Computed values

## AlCuBaH₆ (space group F4̄3m)
PBEsol results
density of states within about 0.2 eV of the Fermi level: 0.082 states/eV per atom

## TaMoS4 (space group Cm), +0.75% biaxial strain in the (100) plane
PBE+D3(BJ) results
density of states within about 0.2 eV of the Fermi level: 0.439 states/eV per atom
energy relative to the unstrained cell: 1.528 meV/atom
mean in-plane stress, positive in tension: 1.938 GPa

## WNbS4 (space group P-6m2)
r²SCAN results
density of states within about 0.2 eV of the Fermi level: 0.407 states/eV per atom

## ZrSnS4 (space group P-4m2)
LDA results
remark: doubtful
density of states within about 0.2 eV of the Fermi level: 0.132 states/eV per atom

## PtW (space group P4/mmm), -1.5% uniaxial strain along [110]
revPBE+SOC results
density of states within about 0.2 eV of the Fermi level: 0.700 states/eV per atom
mean Fermi velocity: 4.419 10⁵ m/s

## ordered Hf₀.₅Zr₀.₅N (space group P4/mmm)
PBE results
density of states within about 0.2 eV of the Fermi level: 0.308 states/eV per atom
mean Fermi velocity: 10.15 10⁵ m/s
shear modulus (Hill average): 154.1 GPa
Young's modulus (Hill average): 386.5 GPa
elastic constant C11: 459.7 GPa
elastic constant C12: 218.5 GPa

## RuPt2NiSi2 (space group R-3m), on the lattice of CoPt2NiSi2
LDA results
density of states within about 0.2 eV of the Fermi level: 0.898 states/eV per atom

## ordered Ta₀.₅Nb₀.₅Mo (space group P2/m), +3.6% uniaxial strain along [100]
PBEsol results
density of states within about 0.2 eV of the Fermi level: 0.652 states/eV per atom
mean Fermi velocity: 6.168 10⁵ m/s
uniaxial stress, positive in tension: 5.283 GPa

## Ge₃N₂ (space group R3m)
vdW-DF-C09 results
density of states within about 0.2 eV of the Fermi level: 0.242 states/eV per atom

## Nb₂TaZrN₄ (space group P3m1), +2.4% biaxial strain in the (0001) plane, other dimensions held
PBE results
density of states within about 0.2 eV of the Fermi level: 0.253 states/eV per atom

## ordered FeS₀.₂₅Te₀.₇₅ (space group Pmm2), +2% biaxial strain in the (100) plane
BLYP results
remark: doubtful: it relaxed to a cell whose proportions differ from the given one's by over 8%
density of states within about 0.2 eV of the Fermi level: 0.875 states/eV per atom
spin polarisation near the Fermi level: 9.17 %
largest spin moment on one atom: 2.703 μB
energy relative to the unstrained cell: 13.15 meV/atom
mean in-plane stress, positive in tension: 1.303 GPa

## Nb₄TiCN₄ (space group C2/m)
PBEsol results
density of states within about 0.2 eV of the Fermi level: 0.412 states/eV per atom

## GaB₃N₃As (space group Pmm2)
LDA results
density of states within about 0.2 eV of the Fermi level: 0.157 states/eV per atom

## MoReS3Se, sheet, +0.75% uniaxial strain along a shortest lattice vector
PBE results
density of states within about 0.2 eV of the Fermi level: 0.492 states/eV per atom

## TiO (space group P-6m2)
revPBE results
remark: doubtful
density of states within about 0.2 eV of the Fermi level: 0.031 states/eV per atom

## SnAuAg (space group I4/mmm), +1.5% uniaxial strain along [110]
RPBE results
density of states within about 0.2 eV of the Fermi level: 0.344 states/eV per atom

## TaAlS₄ (space group Cmmm), -1% uniaxial strain along [100]
revPBE results
density of states within about 0.2 eV of the Fermi level: 0.155 states/eV per atom

## K₅NI₂ (space group P4/mmm)
r²SCAN results
remark: doubtful
density of states within about 0.2 eV of the Fermi level: 0.095 states/eV per atom

## WTaCN (space group R3m)
WC results
density of states within about 0.2 eV of the Fermi level: 0.323 states/eV per atom
mean Fermi velocity: 6.714 10⁵ m/s

## CuIr (space group P6̄m2)
PBE results
density of states within about 0.2 eV of the Fermi level: 1.226 states/eV per atom
mean Fermi velocity: 2.916 10⁵ m/s
shear modulus (Hill average): 84.53 GPa
Young's modulus (Hill average): 226.1 GPa
elastic constant C11: 424.3 GPa
elastic constant C12: 204.8 GPa

## ordered Ti₀.₅Zr₀.₅Te₂ (space group P2/m)
r²SCAN results
remark: doubtful
density of states within about 0.2 eV of the Fermi level: 0.313 states/eV per atom

## AlB3N3P (space group P3m1)
LDA results
density of states within about 0.2 eV of the Fermi level: 0.101 states/eV per atom

## gamma-TiAl (space group P4/mmm), at 3 GPa
PBEsol results
density of states within about 0.2 eV of the Fermi level: 0.893 states/eV per atom
mean Fermi velocity: 3.725 10⁵ m/s

## ordered Nb₀.₅Ta₀.₅W (space group P2/m), -0.8% biaxial strain in the (001) plane
MS2 results
density of states within about 0.2 eV of the Fermi level: 0.699 states/eV per atom
mean Fermi velocity: 5.730 10⁵ m/s